formula; symmetry; case; method; result
AlO3Y; R3m, no. 160; cell parameters taken from ScAlO3; r2SCAN; "average distance from each atom to its closest neighbor 1.945 Å; mean bond length between the Y site and its 3 nearest neighbours 2.414 Å"
Ga2SSe; -; isolated sheet; PBEsol; "average distance from each atom to its closest neighbor 2.394 Å; height difference Δz between the highest and lowest atoms 4.697 Å; a 3.652 Å; mean bond length between the Ga site and its 4 nearest neighbours 2.404 Å"
BiH5Li2; I4/m, no. 87; -; LDA; "average distance from each atom to its closest neighbor 1.865 Å; mean bond length between the H site and its 2 nearest neighbours 1.863 Å"
AlCdInO4; R3m, no. 160; sheared by +4.5% between the [11-20] and [0001] axes; PBE; "average distance from each atom to its closest neighbor 2.018 Å; min. Cd–1NN distance 2.176 Å; maximum distance from Cd to its first-shell neighbors 2.198 Å"